formula  symmetry  system  functional  result
BaSr<sub>2</sub>AlO<sub>4</sub>F  No. 140  -  BLYP  calculated widest band gap in the vicinity of the Fermi level 4.668 eV; calculated E<sub>gap</sub> (HOMO-LUMO) 4.668 eV
monoclinic barium orthotitanate  -  -  RS-DDH  calculated widest band gap in the vicinity of the Fermi level 6.534 eV; calculated E<sub>gap</sub> (HOMO-LUMO) 6.534 eV
Cs2NbOCl5  I4mm  neutral Cs vacancy, 36-atom cell  DFT-PBEsol  calculated widest band gap in the vicinity of the Fermi level 2.221 eV; calculated E<sub>gap</sub> (HOMO-LUMO) 0.000 eV
MgZn<sub>2</sub>S<sub>3</sub>  No. 36  -  DFT-HSE06  calculated widest band gap in the vicinity of the Fermi level 3.831 eV; calculated E<sub>gap</sub> (HOMO-LUMO) 3.831 eV
HfZr<sub>2</sub>N<sub>2</sub>O<sub>3</sub>  No. 8  -  DFT-HSE06  calculated widest band gap in the vicinity of the Fermi level 4.115 eV; calculated E<sub>gap</sub> (HOMO-LUMO) 4.115 eV
NbVO<sub>5</sub>  No. 62  Ge atom occupying an O lattice site (Ge<sub>O</sub>) (site 3 of 4), 1/20 substitution  DFT-HSE06  calculated widest band gap in the vicinity of the Fermi level 1.361 eV; calculated E<sub>gap</sub> (HOMO-LUMO) 1.238 eV; net spin magnetisation per cell 2 μB
Pb<sub>7</sub>S<sub>2</sub>Se<sub>2</sub>Te<sub>3</sub>  No. 12  neutral Pb vacancy defect (Vac<sub>Pb</sub>) (site 1 of 4), supercell size: 42 atoms  vdW-DF-cx  calculated widest band gap in the vicinity of the Fermi level 0.721 eV; calculated E<sub>gap</sub> (HOMO-LUMO) 0.000 eV
Ca<sub>4</sub>PdO<sub>6</sub>  No. 167  -  DFT-HSE06  calculated widest band gap in the vicinity of the Fermi level 3.719 eV; calculated E<sub>gap</sub> (HOMO-LUMO) 3.719 eV